A Co_i center in beta-CdP2 (P43212) was studied in the study of a defect (r2SCAN, against HSE06's band edges), where its defect's formation energy in mid-gap, under the growth that favours it equals 2.66 eV and its interstitial's formation energy in mid-gap, from its element equals 1.42 eV.